Computed values

DFT (PBEsol) gives the aluminum selenide Al₂Se₃ [I4₁md, tetragonal] a directional harmonic mean hole mass ⟨1/mh*⟩⁻¹ of 0.516 m_e, a VRH shear modulus G of 15.08 GPa, a VRH Young's modulus of 37.86 GPa, a second-order elastic constant C11 of 66.19 GPa and a second-order elastic constant C12 of 11.92 GPa.

AM05 predicts that cubic ScPb2TaO6 [Fm-3m] (at 12 GPa) has a directional harmonic mean hole mass ⟨1/mh*⟩⁻¹ of 0.427 m_e.

rMS-RPBEl gives BaTi2SnO6 [P4/mmm] (remark: doubtful) a directional harmonic mean hole mass ⟨1/mh*⟩⁻¹ of 0.854 m_e.

r2SCAN meta-GGA predicts that Ca₄SSb₂ [I4/mmm, tetragonal] has a directional harmonic mean hole mass ⟨1/mh*⟩⁻¹ of 0.341 m_e.

LDA (VWN) predicts that Br₂GeI₂Rb₂ [I4/mmm, tetragonal] has a directional harmonic mean hole mass ⟨1/mh*⟩⁻¹ of 0.180 m_e.

SCAN+rVV10 gives the indium aluminum oxide InAlO₃ [R3c, rhombohedral] (-1.5% biaxial strain parallel to (0001), zero out-of-plane strain) a directional harmonic mean hole mass ⟨1/mh*⟩⁻¹ of 2.260 m_e, a strain-induced change in total energy of 9.491 meV per atom and a half-trace of the in-plane stress tensor (compression negative) of -9.362 GPa.

DFT-LDA gives Cu₄GeHg₂S₈Si [Amm2, orthorhombic] (remark: doubtful: the gap is so narrow that the bands may be inverted) a directional harmonic mean hole mass ⟨1/mh*⟩⁻¹ of 0.169 m_e.

mBJ predicts that C₂Cl₄N₃P [Cmcm, orthorhombic] has a directional harmonic mean hole mass ⟨1/mh*⟩⁻¹ of 2.422 m_e.

r2SCAN meta-GGA predicts that Pb₇S₅Se₂ [R3̄m, rhombohedral] (remark: doubtful) has a directional harmonic mean hole mass ⟨1/mh*⟩⁻¹ of 0.154 m_e.

r2SCAN meta-GGA gives S₂Sc₂Te [Immm, orthorhombic] ((001) plane strained biaxially by +3%) (remark: doubtful) a directional harmonic mean hole mass ⟨1/mh*⟩⁻¹ of 0.609 m_e.

r2SCAN meta-GGA predicts that the cesium yttrium mercury selenide CsYHgSe₃ [Cmcm, orthorhombic] (+1.5% strain along [010], no Poisson relaxation) has a directional harmonic mean hole mass ⟨1/mh*⟩⁻¹ of 0.493 m_e, a strain-induced change in total energy of 0.630 meV per atom and a uniaxial stress (+ tensile, − compressive) of 0.477 GPa.

DFT-LDA gives C₈H₂Cl₄O₄ [C2/m, monoclinic] (at 6 GPa) a directional harmonic mean hole mass ⟨1/mh*⟩⁻¹ of 2.761 m_e.